Task: estimate the optB88-vdW//rev-vdW-DF2 result for CH3OH on Ir(100) (remark: the same calculation in rev-vdW-DF2 missed its lab check on binding energies).
Answer: harmonic Gibbs free energy of adsorption at 10 Pa and 200 °C 0.41 eV, harmonic Gibbs free energy of adsorption at 10 Pa and 300 °C 0.65 eV and harmonic Gibbs free energy of adsorption at 10 Pa and 400 °C 0.88 eV

Task: estimate the rev-vdW-DF2 result for Al(C2H5)3* on Al/Cu-terminated η2-CuAl(001), Miller indices in the b < c < a setting (remark: this method missed its lab check on binding energies; some starts fell apart, so it may be short-lived).
Answer: harmonic Gibbs free energy of adsorption at 10 Pa and 200 °C -0.06 eV, harmonic Gibbs free energy of adsorption at 10 Pa and 300 °C 0.23 eV and harmonic Gibbs free energy of adsorption at 10 Pa and 400 °C 0.52 eV

Task: estimate the optB88-vdW//rev-vdW-DF2 result for CH3NCCH2 surface species on a Ni2Al3(10-11) slab with aluminum termination (remark: the same calculation in rev-vdW-DF2 missed its lab check on binding energies).
Answer: harmonic Gibbs free energy of adsorption at 10 Pa and 200 °C -1.81 eV, harmonic Gibbs free energy of adsorption at 10 Pa and 300 °C -1.52 eV and harmonic Gibbs free energy of adsorption at 10 Pa and 400 °C -1.22 eV

Q: What does optB88-vdW//rev-vdW-DF2 give for CO at Al-terminated ZrAl3(110) (D0₂₃ phase) (remark: the same calculation in rev-vdW-DF2 missed its lab check on binding energies)?
A: The harmonic Gibbs free energy of adsorption at 10 Pa and 200 °C is 0.10 eV, the harmonic Gibbs free energy of adsorption at 10 Pa and 300 °C is 0.33 eV and the harmonic Gibbs free energy of adsorption at 10 Pa and 400 °C is 0.55 eV.